Calculated properties

Compound; Symmetry; Functional; Remark; Mixing enthalpy with respect to C2/c Zn2WO4 and C2/c Hg2WO4 [meV per atom]
triclinic W2HgZn3O8; P1; r²SCAN; doubtful: the cell and its end members may not have kept one structure; -45.40